{"compound": "KTlAu2Te2", "space_group": "P-3m1", "system": "(11-20) surface plane, 9.3-Å-thick slab", "method": "GGA-PBEsol", "electron affinity [eV]": 3.2}
{"compound": "HfCrFeAl", "space_group": "F-43m", "system": "Al_Hf× defect, cell size N_atoms = 32", "method": "r²SCAN", "remark": "doubtful", "net spin moment of the cell [μB]": 23, "largest spin moment on one atom [μB]": 3.349}
{"compound": "CaMg2Al2N4", "space_group": "Cm", "system": "V_Mg× defect (3-fold site), 27 atoms per supercell, pure elements as reference", "method": "GGA-PBEsol", "formation energy [eV]": 5.3}
{"compound": "Bi3Sb3Se2Te7", "space_group": "P1", "system": "V_Bi× defect (next to 1 Se and 5 Te), cell size N_atoms = 30", "method": "HSE06+D3(BJ)", "calculated widest gap near the Fermi level [eV]": 0.563, "calculated gap between filled and empty levels [eV]": 0.000}
{"compound": "Fe4SiGe3", "space_group": "Im-3m", "method": "r²SCAN", "volume [Å³/atom]": 11}
{"compound": "SrMoNiP2", "space_group": "I-4m2", "system": "(100) surface plane, 5.8-Å-thick slab", "method": "PBEsol+DMFT", "largest lasting moment of a d shell in the paramagnet [μB]": 0.368, "largest instantaneous moment of a d shell [μB]": 1.811, "mass enhancement of the quasiparticles": 1.231}
{"compound": "Sc3Au2Cu", "space_group": "P4/mmm", "system": "(101) surface plane, 12.6-Å-thick slab", "method": "r²SCAN", "work function [eV]": 3.4}
{"compound": "InGa3PAs3", "space_group": "R3m", "system": "Pb_In defect, 1 in every 4 substituted", "method": "HSE", "remark": "doubtful: it includes the strain energy of another functional's geometry", "substitution energy [eV]": 1.8}
{"compound": "Pd5AuIn2", "space_group": "I4/mmm", "method": "MGGAC", "remark": "doubtful", "density of states within about 0.4 eV of the Fermi level [states/eV per atom]": 0.408}
{"compound": "Zr6Ru2LiZn3", "space_group": "I4mm", "method": "r²SCAN", "transverse speed of sound in a polycrystal [km/s]": 2.700, "elastic Debye temperature [K]": 343.1}
{"compound": "Ti2Pd2Ag", "space_group": "P4/mbm", "method": "HSE", "density of states within about 0.2 eV of the Fermi level [states/eV per atom]": 0.503}
{"compound": "CaNi4Ge6", "space_group": "I-42m", "system": "(001) surface plane, 13.1-Å-thick slab", "method": "MVS", "density of states within about 0.2 eV of the Fermi level [states/eV per atom]": 0.369}